Sn₃Eu₃Sr₁₁As₁₂ (space group R3, No. 146) by PBE+U → lattice constant a 13.18 Å, lattice constant c 17.43 Å
MgGeO3 (space group R32) by rigid-ion Morse (force field) → Hill shear modulus 96.56 GPa, VRH Young's modulus 249.0 GPa, stiffness matrix element C11 326.6 GPa, stiffness matrix element C12 139.2 GPa, stiffness matrix element C13 110.8 GPa, stiffness matrix element C33 401.5 GPa
Cr₄CoCdO₈ (space group F-43m, No. 216) by r2SCAN → net magnetic moment μ 0.64 μB per atom
CuRuCo₆Ta₄ (space group Cm, No. 8) by PET-OMat-S (machine-learned potential) (remark: without LO-TO splitting) → ω_max(Γ) 355 cm^-1
HfVSe₂S₂ (space group P3m1, No. 156) by rev-vdW-DF2 → electronic density of states near the Fermi level (within about 0.2 eV) 0.328 states/eV per atom, spin polarisation near the Fermi level 74.75 %, largest local spin magnetic moment μ_spin 1.148 μ_B
WSnO₅ (space group Pm, No. 6), at 20 GPa by PBE → volume change -14.35 %
Ni₃PdCo₃Fe (space group P-4m2, No. 115), +1.2% uniaxial strain along [001] by SevenNet-0 (machine-learned potential) → mean atomic volume 11.5 Å3/atom
L10 GaTi by LDA → electronic density of states near the Fermi level (within about 0.2 eV) 0.669 states/eV per atom, mean Fermi speed 4.360 10⁵ m/s